HSE06 on r²SCAN+rVV10 geometries predicts that wurtzite AlN with Ca on 16.7% of the cation sites and Si on 16.7% of the cation sites ((0001) film at +3% biaxial strain, one quasi-random Al32Ca8Si8N48 cell, uniform polarization reversal through the layered hexagonal structure) (remark: not checked against measurements) has a switching barrier of 313.9 meV per formula unit.
r2SCAN gives wurtzite-type Al$_{0.75}$Sc$_{0.25}$N containing Hf at 6.25% of cation sites and charge-balancing cation vacancies at 2.08% of cation sites ((0001) film at +1% biaxial strain, one quasi-random Al32Sc12Hf3N48 cell, lowest unconstrained path found for polarization reversal in 48 formula units) (remark: not checked against measurements) a switching barrier of 41.7 meV per formula unit.
r²SCAN+rVV10 gives polar orthorhombic (Pca21) Hf0.5Zr0.5O2 with Sn on 6.25% of the cation sites ((001) film at +2% biaxial strain, one quasi-random Hf15Zr15Sn2O64 cell, uniform polarization reversal through the tetragonal structure) (remark: not checked against measurements; the path passes a structure below both polar states; the tetragonal structure is no minimum here, so the path may pass by others) a switching barrier of 52.7 meV per formula unit.
r2SCAN gives Be-Si co-doped wurtzite GaN with 12.5% Be and 12.5% Si on the cation sites (stress-free, one quasi-random Ga36Be6Si6N48 cell, uniform polarization reversal through the layered hexagonal structure) (remark: not checked against measurements) a switching barrier of 471.5 meV per formula unit, an energy of the reversed state relative to the start, with the dopants left in place of 1.0 meV per formula unit and a spontaneous polarization (half the charge switched along c) of 139.3 μC/cm².